Simulation summary

DFT-r2SCAN gives the orthorhombic zinc monoarsenide (010) surface (terminated by Zn over As, from the bulk band edges) an ionization potential of 4.72 eV. DFT-r2SCAN predicts that the (010) face of orthorhombic barium cuprate (BaCuO$_{2}$) [Cmcm] (terminated by O over Ba, from the bulk band edges) has an ionization potential of 2.62 eV. DFT-HSE06 gives the (110) surface of Ba3Ga10GeO20 [C2/m] (ending in O over BaGa2O2, from the bulk band edges) an ionization potential of 6.98 eV. DFT-r2SCAN gives the tetragonal SrCaMo$_{2}$O$_{8}$ (100) surface [I$\bar{4}$m2] (terminated by 2 O over SrCaMo$_{2}$O$_{4}$, from the bulk band edges) an ionization potential of 8.06 eV. r2SCAN+rVV10 predicts that the orthorhombic BaTeSe$_{3}$ (011) surface [Pnma] (terminated by Se over Ba, from the bulk band edges) has an ionization potential of 4.87 eV. DFT-HSE06 gives the (100) surface of C15H16AgN3O3S [P-1] (ending in H (out of CH3S) over half a plane of H, C, half a plane of H, CH2S (out of CH3S) and C, from the bulk band edges) an ionization potential of 5.48 eV. DFT-HSE06 predicts that the tetragonal Hg$_{2}$GeSiP$_{4}$ (001) surface [I$\bar{4}$] (terminated by half a plane of P over HgSi, from the bulk band edges) has an ionization potential of 5.65 eV. r2SCAN+U predicts that the monoclinic CaTiF$_{5}$ (11$\bar{2}$) surface [C2/c] (terminated by F over F and F, from the bulk band edges) has an ionization potential of 5.42 eV. DFT-HSE06 predicts that the (11-20) surface of RbIO3 [R3m] (ending in O over RbIO, from the bulk band edges) has an ionization potential of 6.68 eV. DFT-HSE06 predicts that the (20-1) surface of Sr2Bi2O2Se3 [C2/m] (ending in Se over Bi, from the bulk band edges) has an ionization potential of 5.07 eV. DFT-HSE06 predicts that the orthorhombic BaZnCl$_{4}$ (001) surface [Pbcn] (terminated by Cl over Cl and BaZn, from the bulk band edges) has an ionization potential of 8.68 eV. DFT-r2SCAN gives the (110) face of monoclinic sodium disilicate (Na$_{2}$Si$_{2}$O$_{5}$) [P2$_{1}$/c] (terminated by O over Na$_{2}$O$_{3}$, from the bulk band edges) an ionization potential of 7.20 eV. DFT-r2SCAN predicts that the alpha-copper iodate (001) surface (terminated by I over O and O, from the bulk band edges) has an ionization potential of 5.91 eV. DFT-HSE06 predicts that the triclinic Pd$_{3}$(AsO$_{4}$)$_{2}$ (001) surface [P$\bar{1}$] (terminated by O over PdO, from the bulk band edges) has an ionization potential of 6.68 eV. DFT-r2SCAN gives the orthorhombic ZnBeSe$_{2}$ (100) surface [Pmc2$_{1}$] (terminated by BeSe over ZnSe, from the bulk band edges) an ionization potential of 5.99 eV. DFT-r2SCAN gives the trigonal SrGeTeO$_{6}$ (11$\bar{2}$0) surface [P312] (terminated by 2 O over O, from the bulk band edges) an ionization potential of 8.03 eV. DFT-HSE06 gives the orthorhombic PdP$_{2}$O$_{6}$ (001) surface [Pmna] (terminated by half a plane of O over 2 O and PdP$_{2}$, from the bulk band edges) an ionization potential of 9.38 eV. DFT-HSE06 predicts that the monoclinic Ni$_{2}$Te$_{3}$O$_{8}$ (001) surface [C2/c] (terminated by O over Te, from the bulk band edges) has an ionization potential of 6.38 eV. DFT-HSE06 gives the triclinic MgGa$_{2}$TeSe$_{3}$ (001) surface [P1] (terminated by half a plane of Ga over 2 Se, from the bulk band edges) an ionization potential of 6.82 eV. DFT-r2SCAN predicts that the (100) face of orthorhombic calcium peroxide (CaO$_{2}$) [Pna2$_{1}$] (terminated by O over Ca, from the bulk band edges) has an ionization potential of 5.06 eV. DFT-HSE06 gives the cubic Zn$_{4}$B$_{6}$O$_{12}$Te (110) surface [I$\bar{4}$3m] (terminated by half a plane of B over 2 O, from the bulk band edges) an ionization potential of 7.91 eV. DFT-r2SCAN predicts that the rhombohedral Li$_{8}$PtO$_{6}$ (2$\bar{1}$$\bar{1}$3) surface [R$\bar{3}$] (terminated by Li over Li, Li and O, from the bulk band edges) has an ionization potential of 4.09 eV. DFT-HSE06 predicts that the monoclinic BaAs$_{2}$ (010) surface [Pc] (terminated by half a plane of Ba over 2 As, Ba and As, from the bulk band edges) has an ionization potential of 3.20 eV. DFT-HSE06 predicts that the (311) face of cubic lithium zinc nitride (LiZnN) [F$\bar{4}$3m] (terminated by half a plane of Li over N, from the bulk band edges) has an ionization potential of 3.56 eV. DFT-r2SCAN predicts that the y-YDS (103) surface (terminated by Si (out of SiO$_{2}$) over half a plane of Y$_{2}$O$_{3}$, 2 O (out of SiO$_{2}$) and SiO$_{2}$, from the bulk band edges) has an ionization potential of 6.09 eV. DFT-HSE06 predicts that the (001) face of triclinic cupric arsenate (Cu$_{3}$(AsO$_{4}$)$_{2}$) [P$\bar{1}$] (terminated by 2 O over Cu, from the bulk band edges) has an ionization potential of 8.22 eV. DFT-HSE06 gives the (20-1) surface of alpha-Hf2O(PO4)2 [C2/m] (ending in O over O and P, from the bulk band edges) an ionization potential of 9.16 eV. DFT-r2SCAN predicts that the bixbyite holmia (201) surface (terminated by O over Ho, HoO$_{2}$, 2 O and O, from the bulk band edges) (remark: 4f levels left out) has an ionization potential of 6.21 eV. r2SCAN+rVV10 predicts that the (010) face of monoclinic indium telluride chloride (InTeCl) [P2$_{1}$/c] (terminated by Cl over In, from the bulk band edges) has an ionization potential of 7.05 eV. DFT-HSE06 gives the (11$\bar{1}$) face of monoclinic BaMoO$_{3}$(SeO$_{3}$) [P2$_{1}$/c] (terminated by O over BaOSe and O, from the bulk band edges) an ionization potential of 7.21 eV. DFT-HSE06 predicts that the cubic Nd$_{3}$Au$_{3}$Bi$_{4}$ (211) surface [I$\bar{4}$3d] (terminated by Bi over Nd, from the bulk band edges) (remark: 4f levels left out) has an ionization potential of 4.29 eV. DFT-r2SCAN gives the orthorhombic SrCaSn$_{2}$O$_{6}$ (010) surface [Pmn2$_{1}$] (terminated by 2 O over SrO, from the bulk band edges) an ionization potential of 6.70 eV.